Calculations on ZnAu$_6$Ba$_2$Si (space group #225) with r2SCAN yield a barium 5d density of states at the Fermi energy per eV per barium atom of 0.38, a gold 5d density of states at the Fermi energy per eV per gold atom of 0.042, a zinc 3d density of states at the Fermi energy per eV per zinc atom of 0.010 and a silicon 3p density of states at the Fermi energy per eV per silicon atom of 0.40. With r2SCAN, we obtain for La4Ag3Au2 (space group P-3m1) an average net Bader charge per La atom of 1.33 e, an average net Bader charge per Ag atom of -0.80 e and an average net Bader charge per Au atom of -1.47 e.